Formula	Symmetry	System	Theory	Result
tetragonal NbRu	-	under 3 GPa pressure	PET-OMat-S (machine-learned potential)	lowest optical phonon at the zone centre (negative if imaginary) 150.1 cm⁻¹
tetragonal Sr₂RuSnO₆	I4/m	under 2.5 GPa	PBEsol	density of states within about 0.2 eV of the Fermi level 0.495 states/eV per atom; spin polarisation near the Fermi level -99.58 %; largest spin moment on one atom 1.045 μB